Computed values

In the lab, WSi2 (MoSi2-type, C11b, I4/mmm) shows a formation enthalpy of -92 kJ/mol (298 K). According to DFT (r2SCAN), WSi2 in C222 has an E_form of -0.28 eV/atom.

According to DFT (r2SCAN), monoclinic strontium gallate in C2 has an E_form of -2.42 eV/atom.

According to r²SCAN+U, monoclinic Nb₃O₈V₃ in P2₁/m has an E_form of -2.46 eV/atom.

According to DFT (r2SCAN), orthorhombic yttrium nickelate perovskite has an E_form of -2.52 eV/atom.

According to hybrid DFT (HSE06), rhombohedral BGeO₃ in R-3 has an E_form of -1.86 eV/atom.

At the DFT (r2SCAN) level, cubic GaIrW in F-43m shows an E_form of -0.25 eV/atom.

According to r²SCAN+U, monoclinic F₆FeZn₂ in C2/m has an E_form of -2.55 eV/atom.

At the DFT (r2SCAN) level, orthorhombic Bi₃Li in Pmmm shows an E_form of -0.13 eV/atom.

At the DFT (r2SCAN) level, Ag3In8Ga in Pm-3m shows an E_form of -0.05 eV/atom.

At the DFT (PBEsol) level, monoclinic C₄GeLi₄ in P2₁/m shows an E_form of -0.13 eV/atom.

According to DFT (r2SCAN), orthorhombic AsSc₄Te₃ in Cmmm has an E_form of -1.39 eV/atom.

According to r²SCAN+rVV10, tetragonal HgIn₂Te₄ in P-42m has an E_form of -0.37 eV/atom.

According to DFT (r2SCAN), hexagonal SSeTi₂ in P-6m2 has an E_form of -1.46 eV/atom.

According to DFT (r2SCAN), CoPd3 in Pm-3m has an E_form of 0.01 eV/atom.

According to DFT (r2SCAN), ScW4C5 in P63/mmc has an E_form of -0.27 eV/atom.

According to DFT (r2SCAN), cubic Ag₇AsS₄Se₂ in P2₁3 has an E_form of -0.15 eV/atom.